According to r²SCAN+rVV10, a Co_Hg center in stannite Cu2HgGeS4 (1 in 4) has a net spin moment of the cell of 3 μB and a largest spin moment on one atom of 2.351 μB.

At the HSE06 level, a neutral As interstitial in In7PAs4Sb2 [P1] (28-atom cell, from the pure elements) (remark: doubtful: it includes the strain energy of another functional's geometry) shows a formation energy of 3.03 eV.

At the HSE06 level, the (11-20) surface of hexagonal NbAuAl [P-6m2] (8.7 Å film) shows a density of states within about 0.2 eV of the Fermi level of 0.333 states/eV per atom.

At the TPSS level, a two-dimensional (2D) nanosheet of trigonal PbB2O3F2 [P31m] (1 layer) shows a theoretical smallest direct gap of 4.184 eV.

At the GGA-PBEsol level, a neutral Va_K center in tetragonal KCuH2 [I-42d] (32-atom cell) shows a theoretical widest gap near the Fermi level of 2.319 eV and a theoretical gap between filled and empty levels of 0.000 eV.

At the optB88-vdW level, a neutral Hf_i center in hexagonal Hf3C2Sb [P63/mmc] (36-atom cell, from the pure elements) (remark: doubtful: it includes the strain energy of another functional's geometry) shows a formation energy of 5.40 eV.

At the MS2 level, rhombohedral Hf2TiS3Se3 [R3] shows a theoretical band gap of 0.47 eV.

According to r²SCAN+rVV10, an In_Al center (next to 10 Al and 3 Co) in hexagonal Co2Al5 [P63/mmc] (1 in 20) has a density of states within about 0.4 eV of the Fermi level of 0.266 states/eV per atom.